formula & space group & theory & mean atomic volume [Å^3/atom] \\
\hline
tetragonal LaNiSn3 & No. 107 & r2SCAN meta-GGA & 24 \\